Computed values

- OH-terminated amorphous SiO2 (4.1 OH nm⁻²), reaction O-H* + SiH(NMe2)3 → O-SiH(NMe2)2* + HNMe2 (SiH(NMe2)3 = tris(dimethylamino)silane) at a full inhibitor layer of (dimethylamino)trimethylsilane (bound by SiMe3(NMe2) + H* → SiC3H9* + C2H7N; 2.8 per nm²), 1.45 nm² cell, gas at 10 Pa: transition-state theory on optB88-vdW//r²SCAN+rVV10 (remark: not checked against measurements; a higher saddle may lie on the way; an unconfirmed saddle; one patch of a glass that a learned potential made; the by-product is still bonded; the slab has a lower form; with estimated vibrations) log10(k_−1/s⁻¹) for the reverse step at 250 °C 8.2
- the aqueous cleavage of the V-O bond of VO(OH)2-OVO(OH)2 (a cluster model of V2O5) by H3PO4, 3 further explicit waters, etchant at 1 mol/L, a path on which the metal first binds the new group: ωB97M-V/C-PCM//B3LYP-D4 (remark: this method missed its lab check; the metal has fewer neighbors than in many solids, so may react far more easily than its film; the metal may hold too few waters; ωB97M-V's barriers on metals are below measured ones; forms with a further bridge, which can be much lower, were left out) Gibbs free energy barrier at 25 °C (largest rise from the reactants or any preceding minimum) 53.1 kJ mol⁻¹, common logarithm of the transition-state theory (TST) rate per bond per second in 1 molar etchant at 25 °C 3.5
- isolated system of one neutral chromium atom and one neutral krypton atom, lowest electronic state found, spin-unrestricted: scalar-relativistic r²SCAN expectation value of S² at a separation of 1.2 Å 6.02, expectation value of S² at a separation of 1.3 Å 6.02, expectation value of S² at a separation of 1.4 Å 6.02, expectation value of S² at a separation of 1.5 Å 6.03, expectation value of S² at a separation of 1.6 Å 6.05, expectation value of S² at a separation of 1.8 Å 12
- gaseous Mo(PF3)5, name: pentakis(trifluorophosphine)molybdenum: ωB97M-V without VV10//ωB97X-D3(BJ) (remark: not checked against measurements) mean electronic polarisability at zero frequency 24.0 Å3